DFT results

SiGe (F-43m) at 6.25% Tl occupancy of the Ge site (1.5×10²¹ Tl atoms per cm³) (ordered alloy, neutral dopants in a periodic supercell, undoped r2SCAN lattice parameters, without SOC) was studied in TASK on r²SCAN geometries (remark: not checked against measurements), where its Fermi level below the valence band edge (undoped host with as many holes in rigid bands) equals 0.501 eV and its density of states at the Fermi level (undoped host with as many holes in rigid bands) equals 5e+21 per eV per cm³.
Within HSE06 on r²SCAN geometries, Si3Ge (P-4m2) with B on 2.08% of the Si sites (7.5×10²⁰ cm⁻³) (ordered alloy, periodic array of neutral dopants, site beside 4 Si, at the undoped r2SCAN lattice, site symmetry -42m, no spin-orbit coupling) (remark: not checked against measurements; another form is close in energy, and other methods may prefer it) is found to have a Fermi level below the valence band edge (undoped host with as many holes in rigid bands) of 0.277 eV and a density of states at the Fermi level (undoped host with as many holes in rigid bands) of 4.4e+21 per eV per cm³.